Computed values

compound	space group	system	method	result
intermetallic LaSn2(1 0 0)	Cmmm, No. 65	6.8 Å slab	DFT (PBEsol)	mean distance to the closest neighbouring atom 3.213 Å; film thickness measured between the outermost atomic centers 4.895 Å; shortest nearest-neighbor distance 3.167 Å
TaAl3	-	(100) film, about 8 Å thick, with In for the outermost Al	DFT (PBE)	mean distance to the closest neighbouring atom 2.769 Å; vertical height h between the lowest and highest atoms 6.668 Å; substituent–host NN distance in the slab 2.860 Å
zinc silicon nitride(11-20)	R3m, No. 160	9.1 Å slab	DFT-LDA	mean distance to the closest neighbouring atom 1.749 Å; film thickness measured between the outermost atomic centers 8.325 Å; shortest nearest-neighbor distance 1.631 Å
ordered InAs0.6Sb0.4(1 0 0)	I-4m2, No. 119	6.7 Å slab	DFT (PBEsol)	mean distance to the closest neighbouring atom 2.695 Å; film thickness measured between the outermost atomic centers 5.178 Å; shortest nearest-neighbor distance 2.634 Å